Calculated properties

| crystal | case | functional | remark | result |
|---|---|---|---|---|
| interstitial O<sub>2</sub> in a-InGaZnO with In:Ga:Zn = 1:3:6 | void-adjacent site where it sits as triplet O<sub>2</sub> in charge state 0, neither O bonded to a metal, E<sub>F</sub> at the CBM, relative to O<sub>2</sub> gas | HISS | a learned potential made the glass; not checked against measurements, and a related check on crystals missed; without dispersion; one site in one model; includes a lasting rearrangement of the glass | formation energy at charge -2 -2.29 eV |
| the reaction CH3C(CH2)N* → CH3C(CH)N* + H* on Co/Si-terminated CoSi(100) | - | harmonic transition-state theory on r²SCAN+rVV10//rev-vdW-DF2 | the same calculation in rev-vdW-DF2 missed its lab check on barriers; the slab's lower magnetic state isn't used | 300 °C reverse rate constant per site at unit coverages, log10(k/s⁻¹) 9.0 |
| vacancy–impurity complex C_B–V_N in 2D h-BN (free-standing monolayer) | - | dielectric-dependent range-separated hybrid r²SCAN | the conduction band edge is a weakly bound state; an unsure charge correction; such values missed their lab check | transition level ε(-/2-) measured down from the CBM 0.23 eV |
| As placed in a single Ti vacancy 4.2 Å below the γ-TiAl(110) surface with Al termination | hkl relative to the axes of the 4-atom unit cell | r²SCAN+rVV10 on rescaled rev-vdW-DF2 geometries | the same calculation in rev-vdW-DF2 missed its lab check on pure metals; the slab may have a lower magnetic state | ΔE<sub>sub</sub> (As from AsH<sub>3</sub>(g) − 3/2 H<sub>2</sub>(g), Ti to Ti(s)) -0.51 eV |